First-principles data

Compound & Theory & new Nb–Cl bond length in the first product [Å] & Mayer bond order (MBO) of the newly formed Nb–Cl bond in the first product & q_Nb (Hirshfeld, product 1) [e] & r_H–Br (new bond in product 2) [Å] & H–Br Mayer bond order in the second product (new bond) \\
\hline
gas-phase reaction NbBr$_{5}$ + HCl → NbBr$_{4}$Cl + HBr & ωB97X-D3(BJ) & 2.30 & 1.14 & 0.63 & 1.42 & 0.99 \\